Computed values

* amorphous oxide of In and Ga in the atomic ratio 1:5, O atom (bonded to 3 Ga; 3.26 Å from the defect) at an O vacancy (charge 0; the missing O was bonded to 1 In and 2 Ga; nearest metals In at 1.5 Å, Ga at 1.8 Å, Ga at 2.5 Å, Ga at 3.4 Å and Ga at 3.7 Å): r2SCAN (remark: not checked against measurements; a learned potential made the glass; with the core hole its sign may differ) O 1s XPS binding energy shift (initial-state approximation) referenced to the mean of all O sites in the defect-free film -0.35 eV, initial-state oxygen 1s core-electron binding energy minus that of the same atom without the defect -0.10 eV
* reaction Ir(CH2CHCH2)(CO)3(g) + Al(C2H5)3(g) → IrAl(s) + 5/6 CH3CHCH2(g) + 13/4 C2H4(g) + 3 CO(g) + H2(g): ωB97M(2) with measured sublimation enthalpies and rev-vdW-DF2's formation energy of the solid (remark: the same calculation in ωB97M-V missed its lab check) ΔH_r at 298 K 2.17 eV
* amorphous SiO2 with 4.1 OH/nm², reaction O-H* + HfCp(NMe2)3 → O-Hf(C5H5)(NMe2)2* + HNMe2 (HfCp(NMe2)3 = (cyclopentadienyl)tris(dimethylamido)hafnium) at a full inhibitor layer of butyl(dimethylamino)dimethylsilane (bound by SiMe2(nBu)(NMe2) + H* → SiC6H15* + C2H7N; 2.1 per nm²), surface cell area 1.45 nm²: HSE06-D3(BJ)//r2SCAN+rVV10 (remark: not checked against measurements; a spectator ligand has slipped on or left its metal; one patch of a glass that a learned potential made; the slab has a lower form) ΔE_r for forming the adsorbed products from the non-interacting reactants 0.02 eV
* unimolecular decomposition of MoCl2Br(g) to MoCl2(g) and Br(g): CCSD(T)//ωB97X-D3(BJ) (remark: not checked against measurements) energy required to break the bond at T = 0 K 3.31 eV
* CH2CN adsorbed on Si-terminated CoSi2(111): RPBE//rev-vdW-DF2 (remark: the same calculation in rev-vdW-DF2 missed its lab check) formation energy relative to CH4(g), NH3(g) and H2(g) 3.92 eV
* diamond cubic elemental silicon (space group Fd-3m), Ta on a lattice site (Ta_Si), charge state +1, off-center Ta, free-carrier scattering neglected, defect concentration 1×10²⁰ cm⁻³: PBEsol (partly with r2SCAN force constants) + T-matrix and Boltzmann transport (remark: the same calculation in r2SCAN missed its lab check on dopants that give free carriers; from a small supercell, whose images affect the defect strongly) lattice thermal conductivity at room temperature with a boundary scattering length of 20 nm 9.61 W m-1 K-1, lattice thermal conductivity at room temperature with a boundary scattering length of 100 nm 15.0 W m-1 K-1, lattice thermal conductivity at room temperature with a boundary scattering length of 1000 nm 20.2 W m-1 K-1
* the reaction Ru(tmm)(CO)* → Ru(tmm)* + CO* on Ru(10-15), tmm: trimethylenemethane: optB88-vdW//rev-vdW-DF2 (remark: the same calculation in rev-vdW-DF2 missed its lab check) activation energy (E_a) relative to the adsorbed reactant state 0.26 eV
* SiH2N(CH3)2(ads) → SiHN(CH3)2(ads) + H(ads) on Si-terminated NbSi2(10-12): r2SCAN+rVV10//rev-vdW-DF2 (remark: not checked against measurements) energy change of the surface reaction, each species adsorbed on its own -0.18 eV
* [La(H2O)9]³⁺(aq) + C2H4NO2⁻(aq) ⇌ [La(C2H4NO2)(H2O)8]²⁺(aq) + H2O, ligand, in any protonation state: glycinate: r2SCAN-D4/SMD//B3LYP-D4 with 12 explicit outer waters (remark: the same calculation in ωB97M-V/SMD missed its lab check; the method's mean absolute error on like measurements is 1.9 log units) log10 of the stability constant at 25 °C 2.7
* CaHfO3 crystallized in a perovskite lattice, (110)-oriented film under -2% biaxial strain, Pnma phase, pseudocubic axes with a ≤ b: PBEsol on r2SCAN+rVV10 geometries (remark: this method missed its lab check) clamped-ion permittivity ε_∞,a 4.48, clamped-ion permittivity along the b axis 4.48, electronic (ion-clamped) permittivity along c 4.37
* Si3N4 on the polar faces of GaN, N atom (bonded to 1 H at 1.02 Å and 3 Ga at 1.92 to 1.94 Å; 0.9 Å into the GaN from the interface at the N face (000-1) of GaN) in a stack: HSE06 (remark: one small model of the interface) ground-state intrinsic atomic orbital charge q_IAO of N -0.83 e
* wurtzite aluminium nitride (space group P6_3mc), vacancy–Ge defect pair (V_N–Ge_Al), minimum-energy configuration at every charge state: HSE06 (remark: not checked against measurements) relaxation volume in charge state +2 with the Fermi level at the valence band maximum 1.9 Å³, relaxation volume of the defect with charge +2, electron chemical potential at the CBM 15.9 Å³, slope of defect formation energy vs. (001) biaxial tensile strain, charge state +2, Fermi level at VBM 174 meV/%, strain derivative of the defect formation energy for uniaxial stress along [100] (tensile strain positive), charge state +2, E_F at the VBM, minimum over defect orientations 47 meV/%, formation energy change per unit tensile strain under [100] uniaxial stress, highest value over orientations, q = +2, E_F at the valence band maximum 69 meV/%